Calculated properties

HSE06 hybrid DFT gives the ScFeC2(100) surface in P4/nmm, No. 129 (5.0 Å slab) (remark: doubtful: the k-mesh, or the interpolation on it, may be too coarse) an E_vac − EF of 3.55 eV.
HSE06 hybrid DFT predicts that the HfTi5In6(001) surface in Immm, No. 71 (19.0 Å slab) has an E_vac − EF of 4.19 eV.
vdW-DF-cx predicts that the Ir2PdNi(11-20) surface in R-3m, No. 166 (4.0 Å slab) has an E_vac − EF of 4.47 eV.
HSE06 hybrid DFT predicts that the (10-10) surface of RuCoNi2 in R-3m (4.4 Å film) (remark: doubtful) has an E_vac − EF of 4.18 eV.
DFT (PBEsol) predicts that a two-dimensional (2D) nanosheet of Nb2CSe2 (remark: doubtful) has an E_vac − EF of 5.07 eV.
r2SCAN meta-GGA predicts that the Pd8Cu2In(100) surface in C2/m, No. 12 (13.2 Å slab) has an E_vac − EF of 4.76 eV.
DFT (PBEsol) gives the NbRuNiAl(110) surface in F-43m, No. 216 (4.3 Å slab) an E_vac − EF of 4.41 eV.
DFT (PBEsol) predicts that the Ca3NiIn3Ge2(10-10) surface in P-62m, No. 189 (6.3 Å slab) has an E_vac − EF of 3.56 eV.
DFT (PBEsol) predicts that the LaRu2Ge2(100) surface in I4/mmm, No. 139 (8.5 Å slab) has an E_vac − EF of 4.24 eV.
HSE06 hybrid DFT gives the Pd13Ni2(100) surface in P-1, No. 2 (9.3 Å slab) an E_vac − EF of 4.78 eV.
r2SCAN meta-GGA predicts that the CaRh2Ge2(100) surface in I4/mmm, No. 139 (8.2 Å slab) has an E_vac − EF of 4.16 eV.
DFT (PBEsol) predicts that the (110) surface of Y2NiN2 in I4/mmm (9.7 Å film) has an E_vac − EF of 2.92 eV.
N12 gives the CoPt5(010) surface in Cmmm, No. 65 (5.8 Å slab) an E_vac − EF of 5.19 eV.
DFT (PBEsol) predicts that the ordered Hf0.5Ti0.5Ni(010) surface in P21/m, No. 11 (4.0 Å slab) has an E_vac − EF of 4.26 eV.
WC gives the (101) surface of BaLa2O2 in I4/mmm (4.1 Å film) (remark: doubtful) an E_vac − EF of 0.77 eV.
r2SCAN meta-GGA gives the MgCoAs(110) surface in Pnma, No. 62 (10.1 Å slab) (remark: doubtful) an E_vac − EF of 3.97 eV.